Simulation summary

Within PBEsol on HSE06 geometries, an oxygen vacancy in magnesia (charge +1, spin 1/2, about Oh symmetry, nucleus: Mg with 6 O at 2.09 to 2.14 Å, 2.91 Å from the atom with the most spin, mean of 24 alike) is found to have a quadrupole coupling eQVzz/h of ²⁵Mg of 1.02 MHz and a net spin on the atom (in its Voronoi cell) of 0.001 electrons.